Computed values

Compound	System	Theory	Remark	Barrier height from the separately adsorbed reactants [eV]
MoF6* + H* → MoF5* + HF* on Mo(321) (10.8 H/nm² precoverage)	1.11 nm² cell	rev-vdW-DF2	this method missed its lab check on clean surfaces' barriers; an adsorbed state may be short-lived; a ligand has nearly left the adsorbed molecule; the barrier may be too low, as DFT didn't follow the whole path; only an estimate, as no saddle converged	1.55